Formula  Space group  Case  Functional  Remark  Surface energy [J/m2]
Ta2Si (ditantalum silicide)  No. 140  (101) facet, d_slab = 9.7 Å  PW91  doubtful: it includes the strain energy of another functional's geometry  2.57
Cd2AsCl  P3m1  (11-20) surface, 8.9 Å film  r2SCAN  doubtful: it includes the strain energy of another functional's geometry  0.17
intermetallic CrSn2  No. 180  (0001) facet, d_slab = 12.4 Å  PBE  doubtful: it includes the strain energy of another functional's geometry  0.32
Ge1 Mg1 O2  No. 62  (001) facet, d_slab = 15.1 Å  r2SCAN  -  0.52
Ag2 Al1 As2 Ga1 I2  No. 5  (100) facet, d_slab = 15.3 Å  SevenNet-l3i5 (machine-learned potential)  -  0.31
Ti2VC3 (titanium vanadium carbide)  No. 71  (001) facet, d_slab = 18.0 Å  rev-vdW-DF2  doubtful: it includes the strain energy of another functional's geometry  3.82
TaP4 (tantalum phosphide)  No. 123  (101) facet, d_slab = 10.8 Å  AM05  -  0.98
Cd1 S1 Se1 Zn1  No. 26  (010) facet, d_slab = 7.0 Å  r2SCAN  -  0.41
intermetallic AgCoAl  No. 107  (110) facet, d_slab = 6.1 Å  PBEsol  -  1.75
ScInS3 (scandium indium sulfide)  No. 8  (010) facet, d_slab = 3.8 Å  PET-OMat-S (machine-learned potential)  -  0.25
scheelite-type zirconium silicate  -  (001) facet, d_slab = 7.8 Å  PBE  doubtful: it includes the strain energy of another functional's geometry  0.85
wurtzite cadmium telluride  No. 186  (10-10) facet, d_slab = 16.2 Å  PET-MAD-S 1.6 (machine-learned potential)  -  0.25
dhcp lanthanum  No. 194  (0001) facet, d_slab = 6.1 Å  PBE  -  0.67
lautite (CuAsS)  -  (001) facet, d_slab = 8.2 Å  PBEsol  -  1.16
intermetallic CoPtAl2  No. 26  (010) facet, d_slab = 5.2 Å  PBEsol  -  1.85
In2WO6 (indium tungsten oxide)  No. 136  (001) facet, d_slab = 9.6 Å  PET-OMat-S (machine-learned potential)  -  1.14